Simulation summary

compound	symmetry	system	theory	remark	result
Ga2In3Sc3N8	Cm	-	HSE06	-	calculated widest gap near the Fermi level 2.283 eV; calculated gap between filled and empty levels 2.283 eV
Ga3Fe	P4_2/mnm	-	PBE0	-	calculated widest gap near the Fermi level 1.603 eV; calculated gap between filled and empty levels 1.603 eV
BaGeAs2O8	C2/m	-	r2SCAN+rVV10	-	calculated widest gap near the Fermi level 3.865 eV; calculated gap between filled and empty levels 3.865 eV
TaOCl2Br	C2/m	S substituting for Cl (2-fold site), 1 in 12	optB88-vdW	doubtful	calculated widest gap near the Fermi level 1.608 eV